Relaxed structures from a DFT study of Pd on Si's site at the 90° Shockley partial in Si (Fd-3m)

They can include metastable forms and reference structures, such as a clean host or a free molecule. Learned potentials proposed many of the starting structures, and made any amorphous part.

The defect in the dipole's cell (PdSi575, charge -2), relaxed in r2SCAN:
576
Lattice="18.8433 -18.9121 -0.0004 21.0148 18.9121 -0.0003 0 0 15.3992" pbc="T T T"
Si 16.455 -12.989 0.049
Si 23.083 -12.993 0.045
Si 18.67 -12.202 0.041
Si 25.256 -12.159 0.037
Si 11.93 -9.848 0.034
Si 18.64 -9.841 -0.001
Si 14.169 -9.046 0.002
Si 9.704 -5.783 0.048
Si 30.718 5.793 0.047
Si 26.259 9.05 0.006
Si 21.788 9.849 0.001
Si 28.495 9.861 0.035
Si 15.159 12.173 0.032
Si 21.75 12.21 0.039
Si 17.333 13.004 0.039
Si 23.965 12.999 0.049
Si 21.004 -16.152 0.102
Si 16.549 -15.35 0.089
Si 7.474 -6.653 0.052
Si 9.695 -3.367 0.068
Si 31.796 -2.907 0.088
Si 5.061 -2.748 0.108
Si 35.353 2.758 0.104
Si 8.648 2.895 0.128
Si 30.723 3.378 0.064
Si 4.338 3.567 0.102
Si 32.947 6.665 0.051
Si 17.227 15.357 0.095
Si 23.864 15.359 0.091
Si 19.406 16.162 0.098
Si 37.931 -0.392 0.182
Si 2.471 0.402 0.189
Si 35.672 0.398 0.242
Si 4.73 -0.392 0.256
Si 31.361 -0.627 0.425
Si 9.091 0.616 0.529
Si 29.184 -0.555 1.383
Si 11.36 0.624 1.433
Si 28.667 -2.828 1.746
Si 15.756 -0.394 1.698
Si 26.38 -5.9 1.842
Si 26.456 -3.557 1.813
Si 13.151 -3.47 1.827
Si 19.911 -3.539 1.832
Si 15.453 -2.739 1.823
Si 22.149 -2.738 1.828
Si 22.495 -0.393 1.791
Si 18.021 0.393 1.762
Si 24.805 0.361 1.794
Si 18.299 2.743 1.819
Si 11.778 2.907 1.786
Si 20.539 3.543 1.835
Si 13.993 3.595 1.805
Si 14.055 5.934 1.842
Si 15.295 -9.837 1.931
Si 21.95 -9.843 1.919
Si 28.519 -9.797 1.864
Si 17.526 -9.054 1.919
Si 24.147 -9.032 1.907
Si 30.726 -6.776 1.857
Si 17.563 -6.69 1.878
Si 24.175 -6.687 1.868
Si 19.795 -5.9 1.87
Si 13.086 -5.85 1.881
Si 25.033 2.719 1.852
Si 27.339 3.433 1.886
Si 27.354 5.827 1.892
Si 20.641 5.904 1.87
Si 16.262 6.703 1.866
Si 22.876 6.692 1.884
Si 9.687 6.799 1.86
Si 16.28 9.048 1.904
Si 22.902 9.057 1.92
Si 11.9 9.819 1.863
Si 25.133 9.846 1.933
Si 18.477 9.854 1.916
Si 17.688 -16.142 2.023
Si 19.887 -15.35 2.019
Si 13.089 -13.017 1.983
Si 19.785 -12.994 1.972
Si 15.314 -12.21 1.967
Si 21.984 -12.198 1.964
Si 10.816 -9.02 1.96
Si 10.828 -6.617 1.96
Si 32.905 -5.97 1.962
Si 6.316 -5.885 1.983
Si 32.831 -3.638 2.034
Si 6.242 -3.512 2.02
Si 34.965 -2.75 2.027
Si 8.463 -2.646 2.03
Si 31.938 2.662 2.025
Si 5.437 2.768 2.037
Si 34.162 3.518 2.012
Si 7.568 3.659 2.041
Si 7.509 5.99 1.968
Si 29.602 6.631 1.964
Si 29.611 9.034 1.958
Si 18.434 12.209 1.958
Si 25.104 12.218 1.968
Si 20.633 13.003 1.969
Si 20.524 15.36 2.014
Si 22.723 16.152 2.023
Si 1.397 -0.4 2.107
Si 39.001 0.408 2.103
Si 34.587 -0.403 2.189
Si 5.8 0.42 2.204
Si 32.287 0.312 2.335
Si 8.082 -0.309 2.389
Pd 28.004 0.375 3.265
Si 12.381 -0.302 3.426
Si 14.677 0.405 3.598
Si 29.6 -3.715 3.717
Si 25.386 -2.78 3.737
Si 12.027 -2.644 3.744
Si 25.865 -0.493 3.735
Si 19.104 -0.398 3.69
Si 21.364 0.401 3.695
Si 15.005 2.749 3.721
Si 17.229 3.537 3.746
Si 10.776 3.757 3.736
Si 18.632 -9.85 3.849
Si 25.225 -9.826 3.837
Si 20.845 -9.061 3.839
Si 27.42 -9.047 3.79
Si 14.208 -6.654 3.811
Si 20.875 -6.707 3.8
Si 27.417 -6.727 3.772
Si 29.626 -6.023 3.766
Si 16.46 -5.893 3.798
Si 23.084 -5.913 3.79
Si 23.184 -3.569 3.755
Si 16.561 -3.532 3.753
Si 18.822 -2.748 3.752
Si 28.515 2.63 3.806
Si 21.633 2.753 3.754
Si 23.901 3.532 3.761
Si 17.33 5.895 3.785
Si 23.987 5.898 3.802
Si 10.781 6.062 3.773
Si 13 6.742 3.771
Si 19.546 6.696 3.798
Si 26.241 6.668 3.813
Si 12.999 9.062 3.787
Si 19.573 9.056 3.836
Si 15.196 9.838 3.833
Si 21.789 9.848 3.848
Si 16.543 -15.353 3.94
Si 16.45 -12.993 3.898
Si 23.082 -12.994 3.895
Si 18.665 -12.208 3.891
Si 25.255 -12.16 3.887
Si 11.947 -9.822 3.884
Si 14.18 -9.029 3.851
Si 7.475 -6.654 3.902
Si 9.706 -5.783 3.898
Si 9.696 -3.368 3.918
Si 30.751 3.458 3.918
Si 30.755 5.843 3.897
Si 32.969 6.703 3.901
Si 26.26 9.051 3.851
Si 28.497 9.859 3.883
Si 15.159 12.173 3.877
Si 21.751 12.21 3.887
Si 17.333 13.005 3.887
Si 23.966 12.999 3.897
Si 17.226 15.359 3.938
Si 23.865 15.359 3.94
Si 19.405 16.163 3.946
Si 21.004 -16.153 3.951
Si 31.721 -2.844 3.954
Si 5.062 -2.748 3.957
Si 37.923 -0.392 4.034
Si 2.472 0.401 4.038
Si 35.345 2.759 3.951
Si 8.649 2.895 3.978
Si 4.338 3.566 3.951
Si 4.731 -0.392 4.105
Si 35.661 0.401 4.09
Si 31.146 -0.568 4.279
Si 9.094 0.616 4.379
Si 28.822 -0.523 5.179
Si 11.363 0.625 5.282
Si 15.754 -0.395 5.546
Si 28.594 -2.846 5.617
Si 22.41 -0.39 5.629
Si 18.019 0.392 5.608
Si 24.667 0.375 5.562
Si 11.779 2.907 5.635
Si 28.519 -9.797 5.712
Si 30.725 -6.777 5.694
Si 17.56 -6.691 5.729
Si 24.156 -6.707 5.721
Si 19.791 -5.903 5.721
Si 26.361 -5.943 5.704
Si 13.087 -5.849 5.731
Si 26.409 -3.614 5.662
Si 13.152 -3.47 5.677
Si 19.901 -3.543 5.684
Si 15.453 -2.74 5.672
Si 22.134 -2.742 5.674
Si 18.298 2.742 5.667
Si 25.016 2.728 5.669
Si 20.537 3.544 5.679
Si 27.317 3.505 5.654
Si 13.995 3.594 5.654
Si 14.056 5.934 5.691
Si 20.64 5.904 5.718
Si 27.339 5.873 5.748
Si 16.263 6.702 5.714
Si 22.875 6.694 5.728
Si 9.688 6.799 5.71
Si 11.9 9.817 5.708
Si 13.091 -13.01 5.83
Si 19.782 -12.998 5.822
Si 15.316 -12.208 5.819
Si 21.98 -12.204 5.815
Si 21.943 -9.852 5.77
Si 15.295 -9.836 5.781
Si 17.525 -9.055 5.77
Si 10.816 -9.017 5.81
Si 24.138 -9.047 5.76
Si 10.828 -6.614 5.812
Si 32.9 -5.962 5.799
Si 6.317 -5.884 5.832
Si 7.509 5.99 5.818
Si 29.6 6.639 5.808
Si 16.28 9.047 5.751
Si 29.611 9.039 5.813
Si 22.902 9.058 5.768
Si 25.134 9.847 5.78
Si 18.477 9.854 5.764
Si 18.435 12.209 5.805
Si 25.105 12.218 5.816
Si 20.634 13.003 5.817
Si 17.687 -16.144 5.871
Si 19.885 -15.353 5.868
Si 32.824 -3.626 5.855
Si 6.243 -3.513 5.869
Si 34.962 -2.754 5.867
Si 8.464 -2.647 5.879
Si 39.002 0.407 5.949
Si 31.949 2.679 5.862
Si 5.438 2.768 5.886
Si 34.173 3.527 5.869
Si 7.568 3.659 5.89
Si 20.525 15.359 5.861
Si 22.723 16.152 5.871
Si 1.398 -0.4 5.956
Si 34.549 -0.412 6.013
Si 32.235 0.312 6.146
Si 5.802 0.42 6.053
Si 8.084 -0.31 6.238
Si 12.382 -0.302 7.277
Si 27.979 0.326 7.261
Si 14.677 0.405 7.448
Si 19.08 -0.4 7.549
Si 25.706 -0.394 7.486
Si 27.424 -9.055 7.645
Si 27.424 -6.737 7.627
Si 29.637 -6.035 7.608
Si 16.452 -5.901 7.649
Si 23.094 -5.892 7.641
Si 29.624 -3.725 7.551
Si 16.552 -3.538 7.605
Si 23.195 -3.536 7.605
Si 18.813 -2.752 7.605
Si 25.413 -2.746 7.578
Si 12.028 -2.643 7.594
Si 21.331 0.405 7.552
Si 15.005 2.748 7.57
Si 28.381 2.666 7.594
Si 21.625 2.756 7.602
Si 17.229 3.536 7.595
Si 23.895 3.537 7.592
Si 10.777 3.756 7.586
Si 17.331 5.893 7.633
Si 23.982 5.904 7.649
Si 10.782 6.061 7.623
Si 13.001 6.742 7.62
Si 19.546 6.696 7.646
Si 12.999 9.063 7.634
Si 16.453 -12.99 7.748
Si 23.083 -12.995 7.745
Si 18.668 -12.205 7.741
Si 25.256 -12.162 7.738
Si 11.929 -9.847 7.734
Si 18.637 -9.844 7.7
Si 25.226 -9.829 7.689
Si 20.851 -9.052 7.69
Si 14.168 -9.047 7.702
Si 14.198 -6.666 7.662
Si 20.882 -6.694 7.651
Si 9.706 -5.781 7.749
Si 30.715 5.797 7.745
Si 26.229 6.694 7.667
Si 19.573 9.055 7.683
Si 26.254 9.07 7.71
Si 15.196 9.841 7.677
Si 21.788 9.848 7.696
Si 28.495 9.865 7.735
Si 15.157 12.177 7.717
Si 21.751 12.209 7.735
Si 17.333 13.005 7.734
Si 23.966 12.999 7.746
Si 21.004 -16.153 7.8
Si 16.549 -15.351 7.79
Si 7.475 -6.65 7.753
Si 9.696 -3.366 7.769
Si 31.756 -2.877 7.804
Si 5.063 -2.748 7.806
Si 35.352 2.76 7.799
Si 8.649 2.895 7.828
Si 30.718 3.379 7.76
Si 4.338 3.565 7.801
Si 32.945 6.666 7.751
Si 17.226 15.358 7.782
Si 23.866 15.359 7.788
Si 19.405 16.162 7.791
Si 37.913 -0.394 7.87
Si 2.476 0.401 7.885
Si 35.642 0.396 7.916
Si 4.734 -0.392 7.953
Si 31.303 -0.595 8.183
Si 9.093 0.616 8.229
Si 29.039 -0.614 9.082
Si 11.363 0.624 9.133
Si 15.748 -0.394 9.402
Si 24.656 0.405 9.433
Si 30.731 -6.781 9.544
Si 26.369 -5.926 9.546
Si 26.427 -3.587 9.506
Si 13.15 -3.471 9.528
Si 19.899 -3.542 9.535
Si 28.64 -2.895 9.468
Si 15.45 -2.74 9.525
Si 22.133 -2.737 9.527
Si 22.402 -0.386 9.475
Si 18.009 0.394 9.468
Si 18.295 2.744 9.519
Si 24.976 2.751 9.529
Si 11.78 2.906 9.486
Si 20.534 3.547 9.53
Si 27.277 3.49 9.531
Si 13.996 3.592 9.503
Si 14.058 5.931 9.539
Si 15.293 -9.838 9.631
Si 21.947 -9.846 9.62
Si 28.522 -9.803 9.566
Si 17.525 -9.055 9.62
Si 24.143 -9.04 9.609
Si 17.558 -6.692 9.579
Si 24.164 -6.696 9.569
Si 13.084 -5.852 9.582
Si 19.791 -5.901 9.572
Si 20.637 5.907 9.569
Si 27.336 5.87 9.585
Si 16.264 6.7 9.562
Si 22.871 6.695 9.579
Si 9.689 6.794 9.561
Si 16.282 9.045 9.596
Si 22.899 9.061 9.619
Si 11.903 9.813 9.557
Si 18.478 9.851 9.613
Si 25.127 9.858 9.635
Si 17.691 -16.143 9.72
Si 19.888 -15.351 9.718
Si 13.088 -13.016 9.68
Si 19.785 -12.995 9.671
Si 15.316 -12.209 9.668
Si 21.983 -12.201 9.664
Si 10.813 -9.022 9.66
Si 10.826 -6.617 9.662
Si 32.911 -5.978 9.652
Si 6.315 -5.882 9.683
Si 32.844 -3.646 9.714
Si 6.242 -3.511 9.72
Si 34.976 -2.757 9.72
Si 8.464 -2.646 9.729
Si 31.953 2.662 9.717
Si 5.438 2.767 9.736
Si 34.175 3.523 9.713
Si 7.568 3.657 9.74
Si 7.51 5.988 9.668
Si 29.596 6.631 9.66
Si 29.609 9.036 9.661
Si 18.436 12.207 9.652
Si 25.101 12.226 9.67
Si 20.635 13.001 9.665
Si 20.527 15.358 9.708
Si 22.724 16.151 9.719
Si 1.397 -0.401 9.797
Si 39.001 0.407 9.787
Si 34.604 -0.409 9.882
Si 5.801 0.42 9.903
Si 32.322 0.318 10.045
Si 8.083 -0.309 10.089
Si 12.381 -0.303 11.13
Si 28.048 0.318 11.082
Si 25.757 -0.393 11.315
Si 14.676 0.405 11.304
Si 29.645 -3.743 11.421
Si 25.429 -2.739 11.428
Si 12.026 -2.644 11.445
Si 19.088 -0.399 11.4
Si 21.343 0.407 11.41
Si 15.005 2.749 11.423
Si 28.397 2.658 11.443
Si 17.23 3.538 11.449
Si 10.776 3.754 11.436
Si 18.639 -9.842 11.549
Si 25.227 -9.827 11.538
Si 27.424 -9.05 11.491
Si 20.854 -9.049 11.539
Si 14.198 -6.666 11.512
Si 20.887 -6.69 11.5
Si 27.425 -6.73 11.473
Si 29.643 -6.049 11.462
Si 16.452 -5.901 11.5
Si 23.101 -5.886 11.49
Si 16.553 -3.538 11.456
Si 23.206 -3.529 11.452
Si 18.814 -2.751 11.457
Si 21.618 2.759 11.456
Si 23.88 3.546 11.464
Si 17.329 5.895 11.486
Si 23.976 5.91 11.504
Si 10.783 6.059 11.474
Si 13.002 6.737 11.467
Si 19.546 6.695 11.501
Si 26.229 6.681 11.517
Si 13.003 9.056 11.482
Si 19.571 9.056 11.536
Si 15.201 9.829 11.526
Si 16.552 -15.349 11.639
Si 16.455 -12.989 11.598
Si 23.083 -12.994 11.595
Si 18.67 -12.202 11.59
Si 25.257 -12.16 11.587
Si 11.929 -9.848 11.584
Si 14.168 -9.047 11.552
Si 7.473 -6.652 11.603
Si 9.704 -5.783 11.599
Si 9.695 -3.368 11.619
Si 35.355 2.759 11.65
Si 30.729 3.38 11.612
Si 30.717 5.797 11.596
Si 32.947 6.665 11.601
Si 26.254 9.061 11.554
Si 21.788 9.846 11.55
Si 28.494 9.861 11.585
Si 15.168 12.161 11.567
Si 21.749 12.209 11.588
Si 17.339 13 11.583
Si 23.963 13.002 11.6
Si 17.238 15.353 11.633
Si 23.862 15.361 11.641
Si 19.414 16.16 11.641
Si 21.004 -16.153 11.65
Si 31.776 -2.89 11.657
Si 5.06 -2.747 11.657
Si 37.943 -0.393 11.723
Si 2.469 0.4 11.733
Si 8.649 2.894 11.678
Si 4.338 3.566 11.651
Si 4.729 -0.392 11.802
Si 35.691 0.402 11.777
Si 31.33 -0.608 12.036
Si 9.092 0.615 12.08
Si 29.062 -0.608 12.928
Si 11.36 0.625 12.984
Si 28.657 -2.89 13.327
Si 15.757 -0.394 13.254
Si 22.438 -0.386 13.322
Si 18.023 0.393 13.324
Si 24.707 0.4 13.283
Si 11.779 2.907 13.336
Si 28.522 -9.799 13.414
Si 30.738 -6.794 13.395
Si 17.562 -6.69 13.429
Si 24.17 -6.692 13.419
Si 13.085 -5.851 13.432
Si 19.795 -5.899 13.421
Si 26.375 -5.92 13.395
Si 26.442 -3.581 13.359
Si 13.151 -3.471 13.378
Si 19.907 -3.539 13.383
Si 15.452 -2.739 13.375
Si 22.144 -2.734 13.376
Si 18.299 2.743 13.373
Si 24.989 2.749 13.381
Si 20.539 3.543 13.392
Si 27.287 3.483 13.386
Si 13.994 3.596 13.355
Si 14.056 5.935 13.392
Si 20.64 5.904 13.423
Si 27.34 5.862 13.434
Si 16.262 6.703 13.416
Si 22.875 6.69 13.44
Si 9.688 6.797 13.41
Si 11.907 9.805 13.405
Si 13.091 -13.015 13.531
Si 19.786 -12.994 13.521
Si 15.317 -12.208 13.517
Si 21.984 -12.199 13.514
Si 15.295 -9.837 13.481
Si 21.949 -9.844 13.469
Si 17.527 -9.053 13.469
Si 10.814 -9.023 13.51
Si 24.145 -9.036 13.458
Si 10.827 -6.618 13.511
Si 32.92 -5.995 13.496
Si 6.314 -5.883 13.533
Si 7.509 5.989 13.518
Si 29.597 6.63 13.512
Si 16.28 9.048 13.453
Si 29.61 9.035 13.51
Si 22.901 9.057 13.473
Si 25.132 9.847 13.486
Si 18.477 9.853 13.466
Si 18.434 12.209 13.508
Si 25.103 12.218 13.519
Si 20.633 13.002 13.518
Si 17.691 -16.142 13.572
Si 19.888 -15.351 13.567
Si 32.864 -3.669 13.561
Si 6.24 -3.512 13.569
Si 34.986 -2.762 13.567
Si 8.462 -2.647 13.579
Si 39.006 0.408 13.649
Si 31.959 2.659 13.572
Si 5.437 2.767 13.586
Si 34.177 3.524 13.564
Si 7.567 3.658 13.59
Si 20.524 15.359 13.564
Si 22.722 16.153 13.573
Si 1.4 -0.399 13.655
Si 34.632 -0.411 13.72
Si 5.797 0.419 13.752
Si 8.08 -0.31 13.938
Si 32.365 0.317 13.88
Si 28.103 0.298 14.942
Si 12.381 -0.303 14.977
Si 25.804 -0.394 15.18
Si 14.675 0.406 15.151
Si 27.423 -9.046 15.34
Si 20.89 -6.689 15.349
Si 27.43 -6.726 15.324
Si 29.65 -6.05 15.306
Si 16.454 -5.9 15.348
Si 23.104 -5.883 15.339
Si 29.658 -3.747 15.276
Si 16.558 -3.536 15.304
Si 23.215 -3.526 15.302
Si 18.821 -2.75 15.305
Si 25.437 -2.735 15.278
Si 12.026 -2.643 15.294
Si 19.116 -0.4 15.253
Si 21.386 0.397 15.271
Si 28.402 2.641 15.297
Si 15.004 2.75 15.272
Si 21.638 2.751 15.312
Si 17.228 3.538 15.299
Si 23.908 3.523 15.334
Si 10.775 3.757 15.286
Si 17.329 5.896 15.336
Si 10.782 6.062 15.323
Si 13 6.743 15.322
Si 12.999 9.064 15.339
Si 25.228 -9.826 15.387
Si 20.855 -9.047 15.389
Si 14.2 -6.665 15.361
Si 23.988 5.893 15.359
Si 19.545 6.697 15.35
Si 26.241 6.665 15.375
Si 19.572 9.056 15.387
Si 15.197 9.839 15.384
